Calculated properties

Sc-doped tetragonal (P42/nmc) Hf<sub>0.75</sub>Zr<sub>0.25</sub>O<sub>2</sub> with Sc on 12.5% of cation sites and compensating vacancies on 3.12% of O sites, relaxed lattice parameters and positions (zero stress), one Hf<sub>21</sub>Zr<sub>7</sub>Sc<sub>4</sub>O<sub>62</sub> SQS, no configurational averaging | r²SCAN (remark: not checked against measurements) | minimum pseudocubic lattice parameter: 5.075 Å | middle pseudocubic lattice parameter: 5.078 Å | maximum pseudocubic lattice parameter: 5.152 Å
(Ba, Ta) co-doped monoclinic ZrO<sub>2</sub> (P21/c) with 6.25% Ba and 12.5% Ta on the cation sites, relaxed lattice parameters and positions (zero stress), one Zr<sub>26</sub>Ta<sub>4</sub>Ba<sub>2</sub>O<sub>64</sub> SQS, no configurational averaging | LDA (remark: not checked against measurements) | minimum pseudocubic lattice parameter: 5.124 Å | middle pseudocubic lattice parameter: 5.199 Å | maximum pseudocubic lattice parameter: 5.244 Å
monoclinic ZrO<sub>2</sub>, space group P21/c, anion-doped with carbon (3.12% of anion sites) and containing 3.12% compensating oxygen vacancies, supercell of Zr<sub>32</sub>C<sub>2</sub>O<sub>60</sub>, σ<sub>ij</sub> = 0 for all components | LDA (remark: not checked against measurements) | minimum pseudocubic lattice parameter: 5.113 Å | middle pseudocubic lattice parameter: 5.168 Å | maximum pseudocubic lattice parameter: 5.281 Å
strontium and niobium co-doped tetragonal-phase HfO<sub>2</sub> (P42/nmc), at 6.25% and 12.5% of cation sites, respectively, relaxed lattice parameters and positions (zero stress), one Hf<sub>26</sub>Nb<sub>4</sub>Sr<sub>2</sub>O<sub>64</sub> SQS, no configurational averaging | r2SCAN+rVV10 (remark: not checked against measurements; the tetragonal cell is distorted, and is tetragonal only on average) | minimum pseudocubic lattice parameter: 5.067 Å | middle pseudocubic lattice parameter: 5.092 Å | maximum pseudocubic lattice parameter: 5.290 Å
ZrO<sub>2</sub>:Be (Pca2₁, 3.12% cation-site substitution, 1.56% of O sites vacant for charge balance), -2% biaxial strain relative to the polar phase's (001) plane, lowest-energy orientation for this phase, one Zr<sub>31</sub>BeO<sub>63</sub> SQS cell | r²SCAN (remark: not checked against measurements) | minimum pseudocubic lattice parameter: 4.987 Å | middle pseudocubic lattice parameter: 5.180 Å | maximum pseudocubic lattice parameter: 5.282 Å
tetragonal (P42/nmc) ZrO2 with Ca on 6.25% of the cation sites and Ta on 12.5% of the cation sites, stress-free, one quasi-random Zr26Ta4Ca2O64 cell | r2SCAN+rVV10 (remark: not checked against measurements) | minimum pseudocubic lattice parameter: 5.078 Å | middle pseudocubic lattice parameter: 5.089 Å | maximum pseudocubic lattice parameter: 5.208 Å
tetragonal (P42/nmc) Hf0.5Zr0.5O2 with Ti on 12.5% of the cation sites, clamped to the polar phase's (111) plane at -2% biaxial strain, in its own lowest orientation, one quasi-random Hf14Zr14Ti4O64 cell | r²SCAN (remark: not checked against measurements; the tetragonal cell is distorted, and is tetragonal only on average) | minimum pseudocubic lattice parameter: 5.042 Å | middle pseudocubic lattice parameter: 5.044 Å | maximum pseudocubic lattice parameter: 5.264 Å
antipolar orthorhombic Pbca HfO<sub>2</sub> with cation fractions of 6.25% lanthanum and 6.25% tantalum, -2% biaxial strain relative to the polar phase's (001) plane, lowest-energy orientation for this phase, one Hf<sub>28</sub>La<sub>2</sub>Ta<sub>2</sub>O<sub>64</sub> SQS cell | LDA (remark: not checked against measurements) | minimum pseudocubic lattice parameter: 4.917 Å | middle pseudocubic lattice parameter: 5.099 Å | maximum pseudocubic lattice parameter: 5.202 Å
antipolar orthorhombic (Pbca) ZrO2 with N on 1.56% of the anion sites and Cl on 1.56% of the anion sites, supercell of Zr<sub>32</sub>O<sub>62</sub>NCl, σ<sub>ij</sub> = 0 for all components | PBEsol (remark: not checked against measurements) | minimum pseudocubic lattice parameter: 5.041 Å | middle pseudocubic lattice parameter: 5.090 Å | maximum pseudocubic lattice parameter: 5.263 Å
Lu-doped tetragonal (P42/nmc) HfO<sub>2</sub> with Lu on 6.25% of cation sites and compensating vacancies on 1.56% of O sites, -2% biaxial strain relative to the polar phase's (001) plane, lowest-energy orientation for this phase, one Hf<sub>30</sub>Lu<sub>2</sub>O<sub>63</sub> SQS cell | r2SCAN+rVV10 (remark: not checked against measurements) | minimum pseudocubic lattice parameter: 4.929 Å | middle pseudocubic lattice parameter: 5.104 Å | maximum pseudocubic lattice parameter: 5.134 Å
antipolar o-Hf<sub>0.25</sub>Zr<sub>0.75</sub>O<sub>2</sub> (Pbca) with 3.12% Ba cation substitution compensated by 1.56% vacancies on the O sublattice, relaxed lattice parameters and positions (zero stress), one Zr<sub>24</sub>Hf<sub>7</sub>BaO<sub>63</sub> SQS, no configurational averaging | LDA (remark: not checked against measurements) | minimum pseudocubic lattice parameter: 4.979 Å | middle pseudocubic lattice parameter: 5.053 Å | maximum pseudocubic lattice parameter: 5.223 Å
antipolar o-ZrO<sub>2</sub> (Pbca) with 12.5% Sc cation substitution compensated by 3.12% vacancies on the O sublattice, -2% biaxial strain relative to the polar phase's (111) plane, lowest-energy orientation for this phase, one Zr<sub>28</sub>Sc<sub>4</sub>O<sub>62</sub> SQS cell | LDA (remark: not checked against measurements) | minimum pseudocubic lattice parameter: 4.949 Å | middle pseudocubic lattice parameter: 5.023 Å | maximum pseudocubic lattice parameter: 5.136 Å
tetragonal polymorph of Hf<sub>0.25</sub>Zr<sub>0.75</sub>O<sub>2</sub> (P42/nmc) with silicon replacing 6.25% of the host cations, relaxed lattice parameters and positions (zero stress), one Zr<sub>23</sub>Hf<sub>7</sub>Si<sub>2</sub>O<sub>64</sub> SQS, no configurational averaging | HSE06 (remark: not checked against measurements; the tetragonal cell is distorted, and is tetragonal only on average) | minimum pseudocubic lattice parameter: 5.050 Å | middle pseudocubic lattice parameter: 5.065 Å | maximum pseudocubic lattice parameter: 5.212 Å
polar Pca2₁ phase of Hf<sub>0.5</sub>Zr<sub>0.5</sub>O<sub>2</sub> with 12.5 cat.% Ce, 0% biaxial strain relative to the polar phase's (111) plane, lowest-energy orientation for this phase, one Hf<sub>14</sub>Zr<sub>14</sub>Ce<sub>4</sub>O<sub>64</sub> SQS cell | r²SCAN (remark: not checked against measurements) | minimum pseudocubic lattice parameter: 5.110 Å | middle pseudocubic lattice parameter: 5.143 Å | maximum pseudocubic lattice parameter: 5.300 Å
Hf<sub>0.5</sub>Zr<sub>0.5</sub>O<sub>2</sub>:Mg (Pca2₁, 6.25% cation-site substitution, 3.12% of O sites vacant for charge balance), -2% biaxial strain relative to the polar phase's (111) plane, lowest-energy orientation for this phase, one Hf<sub>15</sub>Zr<sub>15</sub>Mg<sub>2</sub>O<sub>62</sub> SQS cell | r2SCAN+rVV10 (remark: not checked against measurements) | minimum pseudocubic lattice parameter: 5.020 Å | middle pseudocubic lattice parameter: 5.038 Å | maximum pseudocubic lattice parameter: 5.188 Å
tetragonal (P42/nmc) ZrO2 with Sr on 6.25% of the cation sites and Ta on 12.5% of the cation sites, stress-free, one quasi-random Zr26Ta4Sr2O64 cell | r2SCAN+rVV10 (remark: not checked against measurements; the tetragonal cell is distorted, and is tetragonal only on average) | minimum pseudocubic lattice parameter: 5.096 Å | middle pseudocubic lattice parameter: 5.121 Å | maximum pseudocubic lattice parameter: 5.314 Å
antipolar o-HfO<sub>2</sub> (Pbca) with 6.25% Gd cation substitution compensated by 1.56% vacancies on the O sublattice, -2% biaxial strain relative to the polar phase's (001) plane, lowest-energy orientation for this phase, one Hf<sub>30</sub>Gd<sub>2</sub>O<sub>63</sub> SQS cell | r2SCAN+rVV10 (remark: not checked against measurements) | minimum pseudocubic lattice parameter: 4.936 Å | middle pseudocubic lattice parameter: 5.146 Å | maximum pseudocubic lattice parameter: 5.254 Å
HfO<sub>2</sub> in the centrosymmetric orthorhombic Pbcn structure with aluminum substituting for 6.25% of the cations and hydrogen for 3.12% of the anions, relaxed lattice parameters and positions (zero stress), one Hf<sub>30</sub>Al<sub>2</sub>O<sub>62</sub>H<sub>2</sub> SQS, no configurational averaging | r2SCAN+rVV10 (remark: not checked against measurements) | minimum pseudocubic lattice parameter: 4.893 Å | middle pseudocubic lattice parameter: 5.168 Å | maximum pseudocubic lattice parameter: 5.678 Å
ZrO<sub>2</sub>:La (Pca2₁, 6.25% cation-site substitution, 1.56% of O sites vacant for charge balance), 0% biaxial strain relative to the polar phase's (111) plane, lowest-energy orientation for this phase, one Zr<sub>30</sub>La<sub>2</sub>O<sub>63</sub> SQS cell | LDA (remark: not checked against measurements) | minimum pseudocubic lattice parameter: 5.042 Å | middle pseudocubic lattice parameter: 5.082 Å | maximum pseudocubic lattice parameter: 5.235 Å
antipolar orthorhombic (Pbca) ZrO2 with Mg on 6.25% of the cation sites and Nb on 12.5% of the cation sites, stress-free, one quasi-random Zr26Nb4Mg2O64 cell | r2SCAN+rVV10 (remark: not checked against measurements) | minimum pseudocubic lattice parameter: 5.003 Å | middle pseudocubic lattice parameter: 5.061 Å | maximum pseudocubic lattice parameter: 5.231 Å
non-polar orthorhombic (Pbcn) HfO2 with S on 1.56% of the anion sites, stress-free, Hf32O63S cell | r2SCAN+rVV10 (remark: not checked against measurements) | minimum pseudocubic lattice parameter: 4.922 Å | middle pseudocubic lattice parameter: 5.215 Å | maximum pseudocubic lattice parameter: 5.722 Å
polar o-Hf<sub>0.5</sub>Zr<sub>0.5</sub>O<sub>2</sub> co-doped on the cation sublattice with Y (6.25%) and Ta (6.25%), 0% biaxial strain relative to the polar phase's (001) plane, lowest-energy orientation for this phase, one Hf<sub>14</sub>Zr<sub>14</sub>Y<sub>2</sub>Ta<sub>2</sub>O<sub>64</sub> SQS cell | PBEsol (remark: not checked against measurements) | minimum pseudocubic lattice parameter: 5.044 Å | middle pseudocubic lattice parameter: 5.066 Å | maximum pseudocubic lattice parameter: 5.247 Å
monoclinic (P21/c) ZrO2 with Y on 6.25% of the cation sites and V on 6.25% of the cation sites, stress-free, one quasi-random Zr28Y2V2O64 cell | LDA (remark: not checked against measurements) | minimum pseudocubic lattice parameter: 5.074 Å | middle pseudocubic lattice parameter: 5.163 Å | maximum pseudocubic lattice parameter: 5.271 Å
antipolar orthorhombic (Pbca) Hf0.5Zr0.5O2 with Y on 12.5% of the cation sites and compensating vacancies on 3.12% of the O sites, clamped to the polar phase's (111) plane at 0% biaxial strain, in its own lowest orientation, one quasi-random Hf14Zr14Y4O62 cell | LDA (remark: not checked against measurements) | minimum pseudocubic lattice parameter: 5.023 Å | middle pseudocubic lattice parameter: 5.086 Å | maximum pseudocubic lattice parameter: 5.174 Å
antipolar o-ZrO<sub>2</sub> (Pbca) with 6.25% Ca cation substitution compensated by 3.12% vacancies on the O sublattice, -2% biaxial strain relative to the polar phase's (001) plane, lowest-energy orientation for this phase, one Zr<sub>30</sub>Ca<sub>2</sub>O<sub>62</sub> SQS cell | r²SCAN (remark: not checked against measurements) | minimum pseudocubic lattice parameter: 4.999 Å | middle pseudocubic lattice parameter: 5.134 Å | maximum pseudocubic lattice parameter: 5.306 Å
ZrO<sub>2</sub>:Nd (Pca2₁, 6.25% cation-site substitution, 1.56% of O sites vacant for charge balance), 0% biaxial strain relative to the polar phase's (111) plane, lowest-energy orientation for this phase, one Zr<sub>30</sub>Nd<sub>2</sub>O<sub>63</sub> SQS cell | PBEsol (remark: not checked against measurements) | minimum pseudocubic lattice parameter: 5.076 Å | middle pseudocubic lattice parameter: 5.115 Å | maximum pseudocubic lattice parameter: 5.274 Å
polar o-Hf<sub>0.5</sub>Zr<sub>0.5</sub>O<sub>2</sub> co-doped on the cation sublattice with La (6.25%) and Ta (6.25%), +2% biaxial strain relative to the polar phase's (001) plane, lowest-energy orientation for this phase, one Hf<sub>14</sub>Zr<sub>14</sub>La<sub>2</sub>Ta<sub>2</sub>O<sub>64</sub> SQS cell | r²SCAN (remark: not checked against measurements) | minimum pseudocubic lattice parameter: 5.038 Å | middle pseudocubic lattice parameter: 5.191 Å | maximum pseudocubic lattice parameter: 5.397 Å
germanium and tin co-doped tetragonal-phase ZrO<sub>2</sub> (P42/nmc), at 6.25% and 6.25% of cation sites, respectively, relaxed lattice parameters and positions (zero stress), one Zr<sub>28</sub>Ge<sub>2</sub>Sn<sub>2</sub>O<sub>64</sub> SQS, no configurational averaging | r2SCAN+rVV10 (remark: not checked against measurements) | minimum pseudocubic lattice parameter: 5.063 Å | middle pseudocubic lattice parameter: 5.071 Å | maximum pseudocubic lattice parameter: 5.237 Å
antipolar orthorhombic Pbca ZrO<sub>2</sub> with 1.56% uncompensated O vacancies on the O sites, in-plane lattice fixed to that of the (001)-oriented polar phase under 0% biaxial strain, own lowest-energy orientation, Zr<sub>32</sub>O<sub>63</sub> supercell | LDA (remark: not checked against measurements) | minimum pseudocubic lattice parameter: 4.988 Å | middle pseudocubic lattice parameter: 5.016 Å | maximum pseudocubic lattice parameter: 5.213 Å
antipolar orthorhombic (Pbca) ZrO2 with Ga on 6.25% of the cation sites and compensating vacancies on 1.56% of the O sites, clamped to the polar phase's (111) plane at 0% biaxial strain, in its own lowest orientation, one quasi-random Zr30Ga2O63 cell | r2SCAN+rVV10 (remark: not checked against measurements) | minimum pseudocubic lattice parameter: 5.020 Å | middle pseudocubic lattice parameter: 5.085 Å | maximum pseudocubic lattice parameter: 5.244 Å
antipolar orthorhombic Pbca HfO<sub>2</sub> with cation fractions of 6.25% scandium and 3.12% molybdenum, relaxed lattice parameters and positions (zero stress), one Hf<sub>29</sub>Sc<sub>2</sub>MoO<sub>64</sub> SQS, no configurational averaging | r²SCAN (remark: not checked against measurements) | minimum pseudocubic lattice parameter: 4.997 Å | middle pseudocubic lattice parameter: 5.058 Å | maximum pseudocubic lattice parameter: 5.221 Å
t-ZrO<sub>2</sub> (space group P42/nmc) co-doped with 3.12% Y and 3.12% Gd on cation sites plus 1.56% compensating V_O per O site, relaxed lattice parameters and positions (zero stress), one Zr<sub>30</sub>YGdO<sub>63</sub> SQS, no configurational averaging | HSE06 (remark: not checked against measurements) | minimum pseudocubic lattice parameter: 5.094 Å | middle pseudocubic lattice parameter: 5.100 Å | maximum pseudocubic lattice parameter: 5.184 Å